{"formula": "Sn2Te3", "sg": "Pnma", "case": "sheet, 1 layer", "xc": "HSE12", "computed direct gap Eg,dir [eV]": 0.691}